DFT results

formula & case & method & remark & 0 K thermochemical limit for the reaction [eV] \\
\hline
the gas-phase dissociative ionization e⁻ + MgH(OH) → MgH⁺ + OH + 2 e⁻ & - & B2GP-PLYP-D3(BJ)//ωB97X-D3(BJ) & not checked against measurements & 11.70 \\
electron-induced heterolytic cleavage CoCl(CO)3 → Co(CO)3⁺ + Cl⁻ in the gas phase & - & B2GP-PLYP-D3(BJ)//ωB97X-D3(BJ) & not checked against measurements; a ground state's spin is unsure & 7.22 \\
the gas-phase dissociative ionization e⁻ + IrO2F2 → IrO2F⁺ + F + 2 e⁻ & - & PBE0-D3(BJ)//ωB97X-D3(BJ) & not checked against measurements & 12.99 \\
gas-phase dissociative ionization e⁻ + Al(EtCp)Me → AlMe + EtCp⁺ + 2 e⁻ & - & B2GP-PLYP-D3(BJ)//ωB97X-D3(BJ) & not checked against measurements; a ground state's spin is unsure & 9.78 \\
polar dissociation of an isolated Mo(CO)(N2) molecule to Mo(N2)⁻ and CO⁺ by electron impact & - & PBE0-D3(BJ)//ωB97X-D3(BJ) & not checked against measurements; a ground state's spin is unsure & 15.07 \\
electron-induced heterolytic cleavage HfOBr2 → HfBr2⁺ + O⁻ in the gas phase & - & ωB97M-V//ωB97X-D3(BJ) & not checked against measurements & 13.26 \\
gas-phase ion-pair formation e⁻ + GeH2(NMe2)2 → GeH2(NMe2)⁺ + NMe2⁻ + e⁻ & - & ωB97M-V//ωB97X-D3(BJ) & not checked against measurements & 8.95 \\
CF2ICF2⁺ formation from gas-phase C2F5I (e⁻ + C2F5I → CF2ICF2⁺ + F + 2e⁻) & parent molecule: pentafluoroiodoethane & PBE0-D3(BJ)//ωB97X-D3(BJ) & - & 13.50 \\
gas-phase electron-impact dissociative ionization AlH(NiPr2) + e⁻ → NiPr2⁺ (rearranged) + AlH + 2e⁻ & - & B2GP-PLYP-D3(BJ)//ωB97X-D3(BJ) & not checked against measurements & 7.54 \\
the gas-phase ion-pair formation e⁻ + SiFClI → SiFCl⁺ + I⁻ + e⁻ & - & B2GP-PLYP-D3(BJ)//ωB97X-D3(BJ) & not checked against measurements & 8.41 \\
HfF2(NH2)⁺ formation from gas-phase HfF3(NH2) (e⁻ + HfF3(NH2) → HfF2(NH2)⁺ + F + 2e⁻) & - & CCSD(T)//ωB97X-D3(BJ) & not checked against measurements & 14.12 \\
LuI2⁺ formation from gas-phase LuI3 (e⁻ + LuI3 → LuI2⁺ + I + 2e⁻) & - & ωB97M-V//ωB97X-D3(BJ) & not checked against measurements & 10.52 \\
the gas-phase dissociative electron attachment e⁻ + CF3OCF=CF2 → CF3OCCF2⁻ + F & parent molecule: perfluoro(methyl vinyl ether) & PBE0-D3(BJ)//ωB97X-D3(BJ) & not checked against measurements & 2.61 \\
gas-phase ion-pair formation e⁻ + MgCl(NHtBu) → MgCl⁻ + NHtBu⁺ (rearranged) + e⁻ & - & B2GP-PLYP-D3(BJ)//ωB97X-D3(BJ) & not checked against measurements & 6.71 \\
gas-phase ion-pair formation e⁻ + RuMeF2 → RuF2⁻ + CH3⁺ + e⁻ & - & ωB97M-V//ωB97X-D3(BJ) & not checked against measurements & 9.70 \\
the gas-phase dissociative ionization e⁻ + IrCp(thf) → Ir(thf) + Cp⁺ + 2 e⁻ & thf: tetrahydrofuran & PBE0-D3(BJ)//ωB97X-D3(BJ) & not checked against measurements; includes a large, rough spin-orbit shift; a ground state's spin is unsure & 11.82 \\
the gas-phase dissociative electron attachment e⁻ + SiMe3(nBu) → SiMe3⁻ + nBu & - & r2SCAN-D4//ωB97X-D3(BJ) & not checked against measurements & 2.77 \\
gas-phase dissociative electron attachment e⁻ + ZnEt2 → ZnEt + C2H5⁻ & - & B2GP-PLYP-D3(BJ)//ωB97X-D3(BJ) & not checked against measurements & 3.07 \\
NiPr2⁺ (rearranged structure) + AlH2⁻ ion-pair channel of electron collisions with AlH2(NiPr2) in the gas phase & - & ωB97M-V//ωB97X-D3(BJ) & not checked against measurements & 8.03 \\
gas-phase dissociative ionization e⁻ + TaCl4(dmae) → TaCl3(dmae)⁺ + Cl + 2 e⁻ & dmae: 2-dimethylaminoethoxo & B2GP-PLYP-D3(BJ)//ωB97X-D3(BJ) & not checked against measurements & 9.95 \\
Cl⁻ production by DEA to gas-phase RuF2Cl2 with RuF2Cl as the neutral fragment & - & B2GP-PLYP-D3(BJ)//ωB97X-D3(BJ) & not checked against measurements; a ground state's spin is unsure & -1.32 \\
gas-phase dissociative electron attachment e⁻ + HNMe2 → NMe2⁻ + H & parent molecule: dimethylamine & CCSD(T)//ωB97X-D3(BJ) & not checked against measurements & 3.45 \\
gas-phase dissociative ionization e⁻ + SiH3(CH2Ph) → SiH2(CH2Ph) + H⁺ + 2 e⁻ & - & CCSD(T)//ωB97X-D3(BJ) & not checked against measurements & 17.52 \\
IrBr(CO)⁻ + CO channel of dissociative attachment to IrBr(CO)2 in the gas phase & - & PBE0-D3(BJ)//ωB97X-D3(BJ) & not checked against measurements & -0.52 \\